When CoPtBr6 (#12) (spin-restricted) is calculated with rVV10, the E − E(FM start) is 161.0 meV per Co atom.
We ran SevenNet-l3i5 (machine-learned potential) on Fe3Co3Ni (#107) (+2.4% biaxial strain in (110), no Poisson relaxation) (remark: doubtful: it relaxed to a cell whose proportions differ from the given one's by over 8%) and found that its strain energy is 29.02 meV per atom and its ⟨σ∥⟩ (tension positive) is 15.80 GPa.
We ran HSE06 on IrIn2BiO8 (#65) (biaxial ε∥ = +1.6%, (001) plane) and found that its net magnetic moment μ is 0.17 Bohr magnetons per atom.
We ran PBEsol on Ge6SiC (#156) (biaxial ε∥ = -2.4%, (0001) plane) and found that its V/N is 18.9 A^3/atom.
We ran rev-vdW-DF2 on NbW3S7Se (P3m1) and found that its electronic density of states near the Fermi level (within about 0.4 eV) is 0.216 states/eV per atom.
We ran SCAN on MoSn2S4Se2 (P-3m1) and found that its electronic density of states near the Fermi level (within about 0.2 eV) is 0.256 states/eV per atom.
When Ag7In (Fmmm) is calculated with PBEsol, the lowest optical-branch frequency at the BZ center (negative for an imaginary mode) is 72.06 cm^-1.
When CaCdMo2O8 (I-4) is calculated with HSE06, the threshold energy for strong absorption (10 per micrometer) is 5.058 eV, the 589 nm reflectivity is 13.59 %, the index of refraction at 589 nm is 2.168, the absorption index k at 589 nm is 0.000, the index of refraction at 193 nm is 1.936 and the absorption index k at 193 nm is 1.167.
We ran r²SCAN on Ba2RuPbS6 (P4/mmm) (at 4 GPa) (remark: doubtful) and found that its electron spin polarization in an energy window around EF is -54.03 %.
We ran BEEF-vdW on BaAg2GeSSe3 (#1) and found that its average electron effective mass is 0.21 mₑ.
We ran r2SCAN+rVV10 on PbS3 (#11) (at p = 1.5 GPa) and found that its a-axis lattice constant is 5.506 Å, its unit-cell parameter b is 4.026 Å, its length of lattice vector c is 8.947 Å, its density ρ is 5.287 g/cm3 and its mean NN distance is 2.287 Å.
When Y3Ni2ZnAl3 (#189) is calculated with OFR2, the electronic density of states near the Fermi level (within about 0.2 eV) is 0.555 states/eV per atom.